## the reaction SiH2Cl2* → SiHCl2* + H* on Si-terminated CoSi2(111) precovered with 1.3 iPr-amd per nm², 1.49 nm² cell, iPr-amd: N,N'-diisopropylacetamidinate
r2SCAN+rVV10//rev-vdW-DF2 results
remark: not checked against measurements
reaction energy for separately adsorbed reactants and products: -1.52 eV

## AlN(10-10), with one F on each top Al and one H on each top N, surface Al atom (bonded to 3 N, and to Cl of the adsorbate; 1.5 Å below the adsorbate-free surface's top heavy atom) beside reacted SiH2Cl2 (split into ClFH2Si (with F from the slab, with no bond to the surface) and Cl (on Al)), adsorbed at an areal density of 1.08/nm²
r2SCAN ΔSCF on r2SCAN+rVV10 geometries results
remark: its lab check passed, but had no case like this; its calibration, in a metal, may not carry over; other products may be lower
binding energy Eb of the aluminum 2p3/2 level with respect to the vacuum level of the surface without adsorbates (calibrated to one measured line): 80.41 eV

## α-stannous oxide, F_{O}-V_{Sn} associate, charge -1, atom: Sn with 3 O at 2.09 to 2.26 Å and 1 F at 2.34 Å, 2.3 Å from the defect
r2SCAN meta-GGA results
Sn Bader charge q (ground state): 1.33 e
shift in the QTAIM atomic charge of Sn from its value in the defect-free crystal: 0.01 e

## a shorted capacitor of polar (Pca21) Hf0.5Zr0.5O2 (111) between Ir(111) electrodes, 6 cation planes thick, ordered alloy, fcc Ir strained to fit the film, abrupt single-domain model, polarization counted from cubic fluorite, with 1 O added for each outermost cation at its top interface, polarized toward the top interface
PBEsol with a finer k-mesh on r2SCAN+rVV10 geometries results
remark: the same calculation in HSE06 missed its lab check
electron Schottky barrier height with polarization pointing away from the interface: 1.91 eV
electron injection barrier at the electrode to which the polarization points: 2.74 eV
p-type Schottky barrier with polarisation pointing away from the interface: 2.11 eV
hole barrier height for polarization directed toward the interface: 1.28 eV

## gas-phase oxidative addition Ir(MeCp) + Cl2 → Ir(MeCp)Cl2
ωB97M-V//ωB97X-D3(BJ) results
remark: this method missed its lab check on transition metals' reaction enthalpies; strong spin-orbit coupling is left out
ΔH_rxn at 298 K: -582.1 kJ/mol
reaction free energy ΔG at 100 °C and 1 bar: -518.0 kJ/mol
reaction free energy ΔG at 200 °C and 1 bar: -500.3 kJ/mol
reaction free energy ΔG at 300 °C and 1 bar: -482.6 kJ/mol
reaction free energy ΔG at 400 °C and 1 bar: -465.0 kJ/mol

## reaction Rh(CH2CHCHCH2)(Cp)* → Rh(cyclo[CCHCHCHCH])(CH2CHCHCH2)* + H* on Rh(211) precovered with 11.2 H per nm², surface cell area 1.78 nm²
r2SCAN+rVV10//rev-vdW-DF2 results
remark: the same calculation in rev-vdW-DF2 missed its lab check on clean surfaces' barriers; the slab's lower magnetic state isn't used
energy barrier for the surface reaction from the adsorbed initial state: 0.53 eV
apparent activation barrier, referenced to the gas-phase reactant: -2.93 eV

## clean Pt(111), O atom (bonded to H and C, and to Pt of the surface) of intact adsorbed iPrOH, adsorbed at an areal density of 0.94/nm²
PBEsol ΔSCF on r2SCAN+rVV10 geometries results
O 1s core-level binding energy relative to EF (calibrated against one experimental peak): 532.15 eV

## amorphous In-Ga-Zn oxide (In:Ga:Zn = 5:1:6), Zn atom (bonded to 4 O; to 5 O without the defect; 3.73 Å from the defect) at interstitial H (charge +1; as a hydroxyl; nearest metals In at 2.6 Å, In at 2.7 Å, In at 2.7 Å, Zn at 2.9 Å and Ga at 2.9 Å)
r2SCAN meta-GGA results
remark: not checked against measurements; a learned potential made the glass; includes a lasting rearrangement of the glass; without the cell's charged background, about 0.2 eV higher per unit of positive charge; with the core hole its sign may differ
initial-state ΔBE(Zn 1s) vs. the Zn mean in the defect-free film: 0.38 eV
change in the atom's initial-state Zn 1s binding energy on introducing the defect: 0.40 eV

## Si(100)-2×1 fully covered by H-Si-Si-H dimers, one impact of a neutral 25 eV Xe atom, along the normal, straight-in line passing 1.92 Å from Si (z = −1.2 Å) and 0.14 Å from Si (z = −2.5 Å), z from the top, slab at 0 K
RPBE on r2SCAN geometries results
remark: not checked against measurements; not converged with the k-mesh; one trajectory, not a mean
lasting energy change of the relaxed slab holding the Xe and whatever left it, at rest, relative to the untouched slab and the free projectile: 11.70 eV

## decomposition of surface-bound Al(C2H5)F2 to surface-bound AlF2 and C2H5 on aluminum-terminated Ni2Al3(10-11)
harmonic transition-state theory on rev-vdW-DF2 results
remark: this method missed its lab check on barriers
log10 of the forward rate constant in s⁻¹ at 200 °C: 6.9
log10 of the forward rate constant in s⁻¹ at 300 °C: 7.9
log10 of the forward rate constant in s⁻¹ at 400 °C: 8.6
log10 of the reverse reaction rate per site in s⁻¹ at unit coverages and 300 °C: 9.6
reactive sticking coefficient at 300 °C (log10): 0.0

## Nb_3/m-HfO2(-111) with 2.3 terminal OH/nm² and 2.3 bridging OH/nm², unreacted adsorbed state
rev-vdW-DF2 results
remark: the same calculation in r2SCAN+rVV10 missed its lab check; may include a change of the surface itself; rests on an intact structure that is metastable against reacting with the surface
flat-lying to heaped or upright conversion energy: 0.73 eV

## an NbOI2-type monolayer of TaOFCl (Cl and F on alternate bridges, with the metals paired across Cl), in a form with no polar shift, on the polar form's lattice
DFT-LDA results
remark: not checked against measurements; it has no polar well
ΔE relative to the polar phase: 0.0 meV per 8-atom cell

## adsorbate-free TiN(100), ordered monolayer of the thiol C11H22S (R-SH → RS* + ½ H2, R = undec-10-enyl), surface density 3.74 molecules per nm², 1 in each cell
rev-vdW-DF2 results
remark: this kind of calculation missed its lab check; such changes were mostly too negative
work function change upon coating: 1.14 eV

## transition state in the aqueous oxidation of the Si-B bond of SiH2(OH)-BH3⁻ (a cluster model of boron-doped silicon) by H2O2 with NH3, 3 further explicit waters, etchant at 1 mol/L, its parts already together, one-step oxidation; at this point: Si-O forms, B-O forms, Si-B breaks and O-O breaks
ωB97M-V/SMD//B3LYP-D4 results
Wiberg bond index of the Si–B bond to the leaving group: 0.83
central Si atomic charge (IAO): 1.02 e
net atomic charge of the leaving B from IAO population analysis: -0.74 e
Wiberg bond order of the Si–O bond being formed: 0.46

## isolated Sr atom on substrate-free 1H-MoSe2 single layer with two side-by-side through-thickness Se divacancies, adsorbed state, 77-atom supercell of the sheet
r2SCAN+rVV10 results
ε_HOMO relative to E_vac on the atom's side: -4.47 eV
LUMO energy referenced to vacuum at the atom-bearing face: -4.11 eV

## GaP (F-43m), Cu on Ga's site at the Ga core of the Lomer edge dislocation, Burgers vector 1/2⟨110⟩, line along ⟨110⟩, glide plane (001), core structure: 5/7 ring, one defect per 15.4 Å of line
HSE06 on r2SCAN geometries results
remark: not checked against measurements; the crystal between the cell's cores is strongly sheared
ground-state charge of the core-segregated defect with EF at the middle of the band gap: -1 e
ground-state charge of the defect in bulk material away from the dislocation, EF at the middle of the band gap: -2 e
(0/-1) transition level above the bulk valence band maximum for the defect in bulk material: 0.22 eV
(-1/-2) transition level above the bulk valence band maximum for the defect in bulk material: 0.80 eV

## 12.5 cat.% La-doped tetragonal (P42/nmc) HfO2 with charge-compensating vacancies on 3.12% of the oxygen sites and the dopants filling consecutive cation planes perpendicular to the c axis of the polar phase, Hf28La4O62 supercell, zero stress
GGA-PBEsol results
remark: not checked against measurements; the tetragonal cell is distorted, and is tetragonal only on average
shortest axis of the pseudocubic unit cell: 5.115 Å
intermediate edge length of the pseudocubic cell: 5.156 Å
length of the longest pseudocubic cell edge: 5.170 Å

## reaction Ir(acac)(CO)2* → Ir(CH3C(O)CC(CH3)O)(CO)2* + H* on Ir(211) precovered with 5.5 H per nm², 1.82 nm² cell, acac: acetylacetonate
r2SCAN+rVV10//rev-vdW-DF2 results
remark: the same calculation in rev-vdW-DF2 missed its lab check on clean surfaces' barriers; an adsorbed state may be short-lived; the barrier may be far too high, as the path may not begin at the reactant's lowest pose
energy barrier for the surface reaction from the adsorbed initial state: 0.76 eV

## hexagonal lanthanum(III) oxide (P-3m1, no. 164), Hf_{La}-Hf_{La} associate, -1 charge state, S = 1/2, symmetry close to C1
DD-PBE0 on HSE06 geometries results
remark: this charge is never the stable one; the cell is far too small for this state
total net spin on hafnium atoms: 0.01 electrons
total net spin on lanthanum atoms: 0.54 electrons
total net spin on oxygen atoms: 0.46 electrons

## amorphous InZnO_x (In/Zn = 1/1), O atom (neighbours Zn at 1.93 Å (which has 4 O), In at 2.03 Å (4 O), Zn at 2.05 Å (5 O), Zn at 2.08 Å (4 O); 2.42 Å from the defect) at an O vacancy (charge +2; the missing O was bonded to 2 In and 2 Zn; nearest metals In at 2.4 Å, In at 2.7 Å, Zn at 2.7 Å, Zn at 2.7 Å and Zn at 2.7 Å)
LAK on r2SCAN geometries results
remark: such values missed their lab check; a learned potential made the glass
oxygen-17 quadrupolar coupling C_Q: 2.31 MHz
quadrupole asymmetry parameter η: 0.88

## HBr on the clean TiO2-terminated tetragonal SrTiO3(001) surface, adsorbed as the whole molecule, 0.83 per square nanometre
rev-vdW-DF2//r2SCAN+rVV10 results
remark: not checked against measurements; the real surface's reconstruction is left out; at best metastable, as a reacted form is lower in r2SCAN+rVV10
adsorption energy, defined as E(adsorbate/surface) − E(surface) − E(free adsorbate): -0.32 eV

## amorphous InGaO_x (In/Ga = 2/1), O atom (bonded to 3 In and 1 Ga at 1.88 to 2.55 Å), no defects, quench #7
LAK on r2SCAN geometries results
remark: such values missed their lab check; a learned potential made the glass
oxygen-17 quadrupolar coupling C_Q: -2.58 MHz

## amorphous InGaO_x (In/Ga = 1/5), Ga atom (bonded to 4 O; 3.03 Å from the defect) at interstitial H (charge -1; as a hydroxyl; nearest metals Ga at 2.5 Å, Ga at 2.6 Å, Ga at 2.8 Å, Ga at 3.0 Å and Ga at 3.2 Å)
HSE06 on r2SCAN geometries results
remark: such values missed their lab check; a learned potential made the glass; metals trap two of the electrons, and in HSE06 such forms are almost never as stable as charge +1; includes a lasting rearrangement of the glass
NQCC C_Q for Ga-71: -8.5 MHz

## reaction Ru(MeCp)2* → Ru(MeCp)* + (MeCp)* on Ru(0001) precovered with 7.5 NH per nm², surface cell area 1.59 nm²
harmonic transition-state theory on r2SCAN+rVV10//rev-vdW-DF2 results
remark: the same calculation in rev-vdW-DF2 missed its lab check on clean surfaces' barriers; the layer has a lower arrangement that the search missed; DFT didn't follow the whole path; may be too fast, as any rise to the separated fragments isn't counted
log10 of the forward rate constant in s⁻¹ at 200 °C: -5.4
log10 of the forward rate constant in s⁻¹ at 300 °C: -2.2
log10 of the forward rate constant in s⁻¹ at 400 °C: 0.1
log10 of the reactive sticking probability at 300 °C, assuming no blocking by the layer: -9.5

## fcc aluminium, Au_{Al}-V_{Al} associate, minimum-energy geometry along the jump path
RPBE results
remark: a rival form or path lies close; the same calculation in PBEsol missed its lab check
Ω_rel: -5.2 Å³

## gaseous BEtCl2, name: dichloro(ethyl)borane
binary-encounter-Bethe (BEB) theory on G0W0 levels//ωB97X-D3(BJ) results
remark: this method missed its lab check
maximum total electron ionization cross section σ_max: 14.4 Å²

## the aqueous cleavage of the Ge-O bond of Ge(OH)3-OSiH3 (a cluster model of SiGe's oxide) by OH⁻, 4 further explicit waters, etchant at 1 mol/L, associative path
r2SCAN-D4/SMD//B3LYP-D4 results
remark: this method missed its lab check; the change with temperature is unreliable
per-bond log10 TST rate (rate in s⁻¹) for 1 M etchant at T = 80 °C: 9.2

## amorphous In-Ga-Zn-O (In:Ga:Zn = 3:2:1), O atom (bonded to 2 In and 2 Zn; 3.96 Å from the defect) at interstitial H (charge -1; as a hydroxyl; nearest metals Ga at 2.4 Å, Ga at 2.5 Å, In at 2.6 Å, In at 2.9 Å and Ga at 3.3 Å)
LAK on r2SCAN geometries results
remark: such values missed their lab check; a learned potential made the glass; metals trap two of the electrons, and in HSE06 such forms are almost never as stable as charge +1; the sign means little, as η is near 1
oxygen-17 quadrupolar coupling C_Q: 2.14 MHz

## Al7BN8 (Cm), interstitial Zn, an ordered alloy
r2SCAN with HSE06 band edges results
remark: a lower state may be missing; the guest may have taken a host atom's site; the host's gap may be too narrow
(1+/0) thermodynamic transition level below the conduction band edge: 1.83 eV

## amorphous In-Ga oxide (In:Ga = 3:1), O atom (bonded to 4 In; 2.86 Å from the defect) at interstitial H (charge +1; as a hydroxyl; nearest metals In at 2.5 Å, In at 2.7 Å, In at 2.9 Å, In at 3.2 Å and In at 3.3 Å)
HSE06 on r2SCAN geometries results
remark: such values missed their lab check; a learned potential made the glass
oxygen-17 quadrupolar coupling C_Q: -2.02 MHz

## P21/c monoclinic phase of Hf0.5Zr0.5O2 with Pr dopants at 18.8% of cation sites and charge-neutralizing O vacancies at 4.69% of sites, unstressed, disorder represented by a single Hf13Zr13Pr6O61 quasirandom cell
r2SCAN meta-GGA results
remark: not checked against measurements; the monoclinic phase is strongly distorted
mean high-frequency relative permittivity: 4.53

## cubic boron monoarsenide (F-43m, no. 216), As_{B}-V_{B} associate, charge-state-specific ground-state geometry
HSE06 hybrid DFT results
remark: not checked against measurements
change in charged-state formation energy at EF = VBM, q = -1, hydrostatic ΔV/V = -1.5%: 165 meV
change in charged-state formation energy at EF = VBM, q = -1, hydrostatic ΔV/V = +1.5%: -170 meV
E_f(ε) − E_f(0) for charge state q = -1 with EF at the VBM, biaxial strain ε = -2% in the (001) plane, most favorable orientation: 175 meV
E_f(ε) − E_f(0) for charge state q = -1 with EF at the VBM, biaxial strain ε = +2% in the (001) plane, most favorable orientation: -594 meV
change in defect formation energy at -1% strain under uniaxial stress along [110] for charge state -1, most favorable orientation, Fermi level at the VBM: -16 meV
change in defect formation energy at +1% strain under uniaxial stress along [110] for charge state -1, most favorable orientation, Fermi level at the VBM: -172 meV